DFT results

BN (boron nitride) (P-6m2, no. 187) by DFT-LDA => energy relative to the P63/mmc structure -2.18 meV/atom
ordered Ba0.75Ca0.25 (Fm-3m, no. 225) by DFT-LDA (remark: doubtful: it includes the strain energy of another functional's geometry) => energy relative to the P63/mmc structure -8.96 meV/atom
epsilon-gallium telluride (P-6m2, no. 187) by DFT-LDA => energy relative to the P63/mmc structure -0.59 meV/atom
rhombohedral graphite (C) (R-3m), started as C2/m by AIREBO (force field) (remark: doubtful: it includes the strain energy of another functional's geometry) => energy relative to the P63/mmc structure -0.03 meV/atom
MnSb (manganese antimonide) (P63/mmc, no. 194), initial structure: Pnma by SevenNet-l3i5 (machine-learned potential) => energy relative to the P63/mmc structure 0.00 meV/atom
PtSb (F-43m, no. 216) by PET-MAD-S 1.6 (machine-learned potential) => energy relative to the P63/mmc structure 258.6 meV/atom
WC-type niobium nitride by WC (remark: doubtful: it includes the strain energy of another functional's geometry) => energy relative to the P63/mmc structure -13.33 meV/atom
alpha-sodium disulfide (P-62m, no. 189) by PET-OMat-S (machine-learned potential) => energy relative to the P63/mmc structure 8.25 meV/atom
Mg2Sr (I4/mmm, no. 139) by PET-OMAD-S (machine-learned potential) => energy relative to the P63/mmc structure 80.51 meV/atom
Cs2Te (cesium telluride) (Fm-3m, no. 225) by DFT (PBEsol) => energy relative to the P63/mmc structure -27.38 meV/atom
CuSe (copper(II) selenide) (P63mc, no. 186) by DFT (PBE) (remark: doubtful: it includes the strain energy of another functional's geometry) => energy relative to the P63/mmc structure 10.03 meV/atom
GaS (gallium(II) sulfide) (P63/mmc, no. 194), relaxed from the NiAs structure type by PBEsol+D3(BJ) (remark: doubtful: it includes the strain energy of another functional's geometry) => energy relative to the P63/mmc structure 130.3 meV/atom